Calculated properties

calcium orthostannate (space group Pbam, #55) / vdW-DF3-opt1 / calculated minimum direct energy gap: 2.824 eV [measured: band gap 5.05 eV]
MgCuZnCdSe$_4$ (space group I-4, #82) / PBEsol / DOS near E$_F$ (about ±0.2 eV): 0.637 states/eV per atom
LiHfIrGe (space group F-43m), +1.5% shear strain between [001] and [110] / r²SCAN / lowest zone-center optical phonon frequency (negative if imaginary): 156.8 cm⁻¹ / ε$_∞$ (isotropic average): 15.50 / n$_∞$ (orientational average): 3.937
Pt$_2$AuAg$_3$ (space group P4/mmm, #123), P = 3 GPa / PBEsol (remark: without LO-TO splitting) / maximum zone-center phonon frequency (no LO-TO splitting): 194 cm⁻¹
ordered Mg$_{0.2}$Cd$_{0.8}$Se (space group I-4m2, #119) / PET-OMAD-S (machine-learned potential) / ΔE$_f$: -0.69 eV per atom
LaScSe2 (space group R3m) / HSE06 / volume per atom: 24.1 Å³/atom
BaCa2Zn2 (space group Cmmm) / PBEsol / lowest zone-center optical phonon frequency (negative if imaginary): 55.26 cm⁻¹
Mg$_3$VRh$_4$ (space group P4/mmm, #123) / r²SCAN / DOS near E$_F$ (about ±0.2 eV): 0.299 states/eV per atom
gallium arsenide (space group I4mm, #107) / LDA / DOS near E$_F$ (about ±0.2 eV): 0.404 states/eV per atom / average band velocity magnitude at E$_F$: 8.693 10⁵ m/s / Drude plasma energy ħω_p averaged over directions: 7.032 eV / in-plane Drude plasma frequency: 8.198 eV / ω$_p$ ∥ c: 3.730 eV / direction-averaged ρλ: 10.36 10⁻¹⁶ Ω m²
TaCrC (space group P3m1, #156), +0.75% biaxial strain parallel to (11-20) / PET-OMat-S (machine-learned potential) (remark: without LO-TO splitting) / maximum zone-center phonon frequency (no LO-TO splitting): 638 cm⁻¹
PbAl$_4$Sb$_4$S (space group R3m, #160) / r2SCAN+rVV10 / volume per atom: 30.3 Å³/atom
ordered Ga$_{0.5}$Al$_{0.5}$N (space group P3m1, #156), P = 6 GPa / HSE06@PBE / calculated VBM–CBM gap: 4.47 eV
CsScO2 (space group P4/nmm) / vdW-DF-cx (remark: without LO-TO splitting) / maximum zone-center phonon frequency (no LO-TO splitting): 764 cm⁻¹
AcLaTl$_2$S$_4$ (space group P2/m, #10) / SG4 / volume per atom: 28.9 Å³/atom
Bi2STeCl2 (space group P3m1), +2% uniaxial strain along [0001] / rVV10 / calculated minimum direct energy gap: 0.920 eV
InAl5N4As2 (space group R3) / r²SCAN (remark: without LO-TO splitting) / maximum zone-center phonon frequency (no LO-TO splitting): 812 cm⁻¹